1. a-InZnO (In:Zn = 2:1), In atom (with a share of the trapped electrons; neighbours O at 2.07, 2.16, 2.23 and 2.24 Å; nearest metal In at 2.91 Å; 1.88 Å from the defect) at an O vacancy with one H 2.5 Å away (charge -1; as H on metal; the missing O was bonded to 4 In; the metals nearest to the vacant site are In at 1.6 Å, In at 1.9 Å, In at 2.4 Å, In at 2.6 Å and Zn at 3.6 Å): LAK on r²SCAN geometries (remark: such values missed their lab check, which had only other elements; a learned potential made the glass; it may ionize in a larger cell; metals trap two of the electrons, and in HSE06 such forms are almost never as stable as charge +1) ¹¹⁵In quadrupolar coupling constant C_Q 180 MHz, EFG asymmetry parameter η 0.73
2. Na on Ru's site in amorphous Ru70Ta30, mean over sites: r2SCAN (remark: not checked against measurements; a learned potential made the glass) E$_{sub}$ with μ_Na and μ_Ru set to the bulk elements 2.73 eV
3. RhCl(PF3)2 adsorbed on Rh(211) precovered with 7.9 O per nm², 1.78 nm² cell: r²SCAN+rVV10//rev-vdW-DF2 (remark: the same calculation in rev-vdW-DF2 missed its lab check on clean surfaces; the surface itself rearranges; the layer rearranges into a higher form than its reference, and a lower one may exist; it may split as it lands; the slab's lower magnetic state isn't used) adsorption energy (negative values indicate binding) -3.17 eV
4. a-InZnO (In:Zn = 1:3), In atom (with a share of the trapped electrons; neighbours O at 2.21, 2.24 and 2.31 Å; nearest metal Zn at 2.84 Å; 2.73 Å from the defect) at interstitial H (charge -1; as a hydroxyl; nearest metals Zn at 2.3 Å, Zn at 2.4 Å, Zn at 2.4 Å, In at 2.7 Å and Zn at 2.8 Å): r2SCAN (remark: not checked against measurements; a learned potential made the glass; it may ionize in a larger cell; metals trap two of the electrons, and in HSE06 such forms are almost never as stable as charge +1; includes a lasting rearrangement of the glass; without the cell's charged background, about 0.2 eV higher per unit of positive charge; with the core hole its sign may differ) initial-state chemical shift of the In 1s binding energy from its mean in the defect-free film 0.46 eV, initial-state In 1s core-level shift (CLS) from the same atom's binding energy in the pristine structure 0.34 eV
5. tetragonal SrTiO3 (I4/mcm), Tc on Ti's site, net spin 3 μB at charge 0 and 2 μB at charge -1: HISS (remark: depends on the cell's size; may include a distortion of the host itself; such barriers missed their lab check, and real ones can be far lower) classical e⁻ capture barrier (CCD curve crossing, q$_{initial}$ = 0) 0.10 eV
6. bare, unpassivated (-111) surface of the monoclinic polymorph of ZrO$_{2}$, F atom (bonded to Xe, and to Zr of the surface) of intact adsorbed XeF2, surface concentration Γ = 0.75 nm⁻²: PBEsol ΔSCF on r²SCAN+rVV10 geometries (remark: not checked against measurements; at best metastable, as a reacted form is lower; less sure, as electrons probably drifted into a level that the hole pulls down) F 1s core-level shift (CLS) from the line of F bound to Xe in gas-phase XeF$_{2}$ -1.04 eV
7. 2H-phase MoS$_{2}$ (P63/mmc) with 4.17% Ru-for-Mo substitution (dopant concentration 7.7×10²⁰ cm⁻³), bulk layered crystal, periodic neutral dopants, undoped r2SCAN+rVV10 lattice, site symmetry mm2, no SOC: r²SCAN on r²SCAN+rVV10 geometries (remark: not checked against measurements; another form is close in energy, and other methods may prefer it) shift of the conduction band minimum on doping, referenced to the host atomic cores -0.004 eV, unfolded spectral weight of the conduction band minimum 79 %, proportion of the CBM wavefunction residing on Ru 2.4 %
8. non-crystalline In–Ga–Zn oxide with [In]:[Ga]:[Zn] = 4:1:1, O atom (bonded to 2 In and 2 Zn; 2.21 Å from the defect) at interstitial H (charge -1; as a hydroxyl; nearest metals Zn at 2.3 Å, In at 2.6 Å, In at 2.6 Å, Zn at 2.9 Å and In at 3.0 Å): r2SCAN (remark: not checked against measurements; a learned potential made the glass; it may ionize in a larger cell; metals trap two of the electrons, and in HSE06 such forms are almost never as stable as charge +1; without the cell's charged background, about 0.2 eV higher per unit of positive charge; with the core hole its sign may differ) initial-state chemical shift of the O 1s binding energy from its mean in the defect-free film -0.01 eV, initial-state O 1s core-level shift (CLS) from the same atom's binding energy in the pristine structure 0.03 eV
9. Ruddlesden-Popper-type Ba$_{4}$Zr$_{3}$O$_{10}$, (001) thin film under -2% biaxial strain, SG Cmce: r²SCAN+rVV10 (remark: not checked against measurements; the Ruddlesden-Popper cell can't hold tilts that may lower it) fractional contribution of oxygen to the valence band edge 0.98, fraction of Zr character at the bottom of the conduction band 0.90, fraction of Ba character at the bottom of the conduction band 0.06
10. the aqueous oxidation of the Si-Si bond of SiH(SiH3)2-SiH3 (a cluster model of silicon) by H2O2 with HCl, 3 further explicit waters, etchant at 1 mol/L, its parts already together, one-step oxidation: ωB97M-V/C-PCM//B3LYP-D4 (remark: this method missed its lab check) ΔG$_{TS}$ relative to separated reactants, 2 Si-O bond formations, Si-Si scission, O-O scission and transfer of 2 H, 25 °C 154.1 kJ mol⁻¹
11. ordered Mg$_{0.125}$Zn$_{0.875}$Se (F-43m, No. 216), Sn replacing Se, ordered alloy, 16e, Zn×4 at 2.47 Å on average: HSE06 (remark: a charge may not be stable; the host's gap may be too narrow) (−/2−) thermodynamic transition level above the valence band edge 2.43 eV, (−/2−) thermodynamic transition level below the conduction band edge 0.06 eV
12. a-InGaO (In:Ga = 1:5), O atom (bonded to 2 In and 2 Ga; 3.36 Å from the defect) at interstitial H (charge -1; as H on metal; nearest metals Ga at 1.5 Å, In at 2.3 Å, Ga at 2.3 Å, Ga at 3.5 Å and Ga at 3.5 Å): HSE06 on r²SCAN geometries (remark: such values missed their lab check; a learned potential made the glass; usually not the lowest form at this charge; includes a lasting rearrangement of the glass) ¹⁷O quadrupolar coupling constant C_Q 2.36 MHz
13. As$_{2}$Se$_{3}$ (C2/m, No. 12), Co interstitial defect: HSE06 (remark: a lower state may be missing; less sure for a partly filled d or f shell; this method missed its lab check) (2+/+) thermodynamic transition level above the valence band edge 0.43 eV, (2+/+) thermodynamic transition level below the conduction band edge 0.59 eV
14. Al$_{3}$O$_{3}$N in non-crystalline form, reaction Al-N + NH3 → Al-NH2 + H-N of one molecule with one Al-N bond, at one 2.04 Å bond picked for a low transition state, with the attacked Al bonded to 1 O and 3 N, and the leaving N to 4 Al at angles of 107°, 110° and 112° to the bond, with the molecule beside it, before it reacts: r²SCAN+rVV10 (remark: a learned potential made the glass; other bonds change too) net atomic charge on the attacked Al (Bader) 2.42 e, Bader charge of the leaving nitrogen -2.35 e, Bader effective charge of the N atom originating from the molecule -1.41 e, Bader charge of the transferred hydrogen 0.46 e
15. low-cristobalite SiO$_{2}$(101) (single-silanol coverage: 4.9 nm⁻²), band of the bend of OH bonded to Ir and Si (one mode per cell) at the reacting site after the step O-H* + Ir(EtCp)(cod) → O-Ir(cod)* + EtCpH (cod = 1,5-cyclooctadiene), cell area 1.6 nm²: PBEsol (remark: not checked against measurements; another conformer than in r2SCAN+rVV10; the product may have lower forms) infrared band strength per cell for out-of-plane polarisation 76 km/mol
16. AlRh (Pm-3m, No. 221), K dissolved, rich limits from the elemental reference phases or the onset of spontaneous vacancy formation, neglecting secondary compound phases: r2SCAN (remark: this method missed its lab check; this route is in doubt) equilibrium activation energy Q for diffusion via Al vacancies in the Rh-rich limit, measured from its lowest-energy site 2.03 eV, equilibrium activation energy for diffusion by the Al vacancy mechanism, relative to its most stable site (Al-rich limit) 3.84 eV
17. Au at the Σ13 (510) symmetric tilt grain boundary about [001] in bcc Mo, substitutional at the most compressed Mo site, one solute per 0.76 nm²: r2SCAN (remark: this method missed its lab check) energy of the segregated solute minus that of the solute on a substitutional site in bulk Mo -0.25 eV
18. a-InGaO (In:Ga = 2:1), O atom (bonded to 3 In and 1 Ga; 3.55 Å from the defect) at interstitial H (charge -1; as a hydroxyl; nearest metals In at 2.4 Å, In at 2.5 Å, In at 2.5 Å, In at 2.9 Å and Ga at 3.2 Å): HSE06 on r²SCAN geometries (remark: such values missed their lab check; a learned potential made the glass; it may ionize in a larger cell; metals trap two of the electrons, and in HSE06 such forms are almost never as stable as charge +1; includes a lasting rearrangement of the glass) ¹⁷O quadrupolar coupling constant C_Q 3.07 MHz
19. a-InZnO (In:Zn = 1:5), O atom (bonded to 2 In and 1 Zn at 1.86 to 2.17 Å), no defects, quench #6: r²SCAN with semicore states (remark: such values missed their lab check; a learned potential made the glass) ¹⁷O quadrupolar coupling constant C_Q 4.85 MHz
20. defective rutile TiO$_{2}$ with 4 Ti substituted by P and 1 additional Ti atom removed in a cell of 16 formula units, configuration: lowest energy found, geometry: stress-free, space group: P1, axes: ideal rutile with a ≤ b, single domain, 0 K, fixed strain: PBEsol (remark: the same calculation in r2SCAN+rVV10 missed its lab check; the rutile cell can't hold a distortion that may lower it; the cell is polar, so this may be a frozen ferroelectric's response; undoped rutile TiO2 comes out much too soft) a-axis relative permittivity between −1 and +1 MV/cm 36.5, P(1 MV/cm) − P(0) along a in the stiffer sense 2.84 μC/cm2, energy storage density (ESD) at 1 MV/cm in the stiffer of the ±a directions 1.39 J/cm³, dielectric polarisation induced along a by a 1 MV cm⁻¹ field in the higher-permittivity sense 3.45 μC/cm2, stored energy density at 1 MV/cm along a (softer field polarity) 1.81 J/cm³
21. non-crystalline In–Ga–Zn oxide with [In]:[Ga]:[Zn] = 1:3:6, In atom (bonded to 5 O; 2.74 Å from the defect) at interstitial H (charge +1; as a hydroxyl; nearest metals Zn at 2.2 Å, Zn at 2.4 Å, Ga at 2.4 Å, In at 2.7 Å and Zn at 2.8 Å): LAK on r²SCAN geometries (remark: such values missed their lab check, which had only other elements; a learned potential made the glass) ¹¹⁵In quadrupolar coupling constant C_Q -307 MHz
22. thermal ALD of MoSi2 on Si-terminated hexagonal MoSi2(10-11) from MoCl4, then SiH4, doses: 10 Pa for 2 s then 100 Pa for 10 s, with 5 s purges: a mean-field microkinetic model on rev-vdW-DF2 (worse than guessing on published processes) (remark: this model missed its lab check; some by-products' volatility is assumed; saturation is unsure, as dense layers rebuild the surface; self-limited growth) net growth per cycle (GPC) of Mo at 200 °C 2.5 atoms/nm², net growth per cycle (GPC) of Si at 200 °C 4.8 atoms/nm²
23. one B atom adsorbed on a monolayer of h-BN: rev-vdW-DF2 (remark: not checked against measurements) E$_{ad}$, free-atom reference (negative for exothermic adsorption) -0.673 eV
24. hydrogenated amorphous silicon carbonitride (SiCN:H) with 21% H (modelled as Si46N32C26H28), reaction Si-C + H2 → Si-H + H-C of one molecule with one Si-C bond, at one 1.9 Å bond picked as typical, with the attacked Si bonded to 3 N and 1 C, and the leaving C to 1 H and 3 Si at angles of 87°, 123° and 136° to the bond: r²SCAN+rVV10 (remark: not checked against measurements; the glass is a bond-switching model; this glass's gap and easiest reactions may be those of defects) energy of the unreacted molecule adjacent to the bond vs. the isolated molecule and guest-free glass 0.14 eV